Computed values

[r²SCAN] molybdenum diphosphide in C2/m: ⟨d⟩ from the Mo site to its 11 NNs = 2.680 Å